Calculations on GdMoO5 (P2_1/c) with r²SCAN shifted to the HSE06 gap yield a direct absorption edge (α = 1 μm⁻¹) of 3.89 eV, a theoretical energy difference ΔE (absorption onset minus band gap) of 0.12 eV, a direct absorption edge (α = 10 μm⁻¹) of 5.10 eV, an α at 589 nm (direct transitions only) of 0.00 per μm and an ideal solar conversion efficiency of a 0.5 micron thick PV cell without phonon-assisted absorption of 0.1 %.
Calculations on Fe3Ge (Pm-3n) with r2SCAN meta-GGA yield a C11 of 360 GPa, a C12 of 63.6 GPa and a C44 of 39.7 GPa.
Calculations on TbNi4B (P6/mmm) with r2SCAN meta-GGA yield an imaginary part of the interband dielectric function at 0.5 eV of 77, an imaginary part of the interband dielectric function at 0.75 eV of 61, an imaginary part of the interband dielectric function at 1 eV of 45, an imaginary part of the interband dielectric function at 1.25 eV of 31, an imaginary part of the interband dielectric function at 1.5 eV of 30 and an imaginary part of the interband dielectric function at 2 eV of 26.
With r²SCAN+U, we obtain for CuCrSbO6 (P4_2nm) a Cu magnetic moment of 1.04 μ_B and a Cr magnetic moment of -1.69 μ_B.
Calculations on Rb3La3PaS8 (R-3m) with r²SCAN+rVV10 yield an electron occupation of the 5f subshell per protactinium atom of 1.8, a normalized first moment of the occupied Pa 5f projected density of states about the VBM of -1.28 eV, an electron occupation of the 3p subshell per sulfur atom of 4.8 and a normalized first moment of the occupied S 3p projected density of states about the VBM of -3.32 eV.
With r2SCAN meta-GGA, we obtain for LaMn4S8 (R-3m) a ΔH_f of -1.12 eV atom⁻¹.
Calculations on PdAg4Au (C2/m) with r2SCAN meta-GGA yield a smallest silver–silver separation d_min of 2.83 Å and a NN Pd–Au separation of 2.86 Å.
With r2SCAN meta-GGA, we obtain for C2H3N3S (P2_1/c) a r2SCAN E_g w/o SOC of 3.65 eV.
Calculations on Sc2ZnIn2 (Amm2) with r2SCAN meta-GGA yield a ΔH_f of -0.46 eV atom⁻¹.
With r2SCAN meta-GGA, we obtain for La4GeBi (C2/c) a Bi NQCC (absolute value) of 159 MHz and a highest zero-field quadrupole resonance frequency of the Bi nuclei of 26.0 MHz.
Calculations on MgOsF6 (R-3) with r2SCAN meta-GGA yield an electron effective mass of 21.00 mₑ.
Calculations on Zr7O11N2 (P1) with r²SCAN shifted to the HSE06 gap yield a direct absorption edge (α = 1 μm⁻¹) of 4.59 eV, a theoretical energy difference ΔE (absorption onset minus band gap) of 0.04 eV, a direct absorption edge (α = 10 μm⁻¹) of 4.83 eV, an α at 589 nm (direct transitions only) of 0.00 per μm and an ideal solar conversion efficiency of a 0.5 micron thick PV cell without phonon-assisted absorption of 0.0 %.
Calculations on Y3ZrIr4 (P4/mmm) with r2SCAN meta-GGA yield a color coordinate L* of 74, an a* value of 9, a CIELAB yellow-blue coordinate b* of 13 and a chroma in the CIE L*a*b* colour space of 16.
Calculations on FrIF2 (R-3m) with r2SCAN meta-GGA yield a V/N of 34.8 A^3/atom.
Calculations on Sr2LaFe3O9 (P-3m1) with r²SCAN+U shifted to the HSE06 gap yield a refractive index at 589 nm (E ⊥ c) of 1.79 and a refractive index at 589 nm for light polarized along c of 1.84.
Calculations on Sr2ScAu4Ga3 (P-4m2) with r2SCAN meta-GGA yield a reflectivity for light of wavelength 450 nm of 61 %, a reflectivity for light of wavelength 550 nm of 58 %, a reflectivity for light of wavelength 633 nm of 63 % and a reflectivity for light of wavelength 650 nm of 64 %.